Calculated properties

Q: What does r2SCAN give for Bi2PbTe2Se2 (R-3m, no. 166)?
A: The electronic part of the relative permittivity (εel) is 18.78.